Computed values

DFT-PBEsol gives randomly distributed Mo_Rh substitutional defects in Rh [Fm3̄m] (concentration of 2.9 per 100 host sites) a typical nearest-neighbor distance d(Mo–Mo) of 4.16 Å, a typical shortest Mo–Rh distance for each Mo atom of 2.63 Å and a typical nearest-neighbor distance d(Rh–Rh) of 2.66 Å.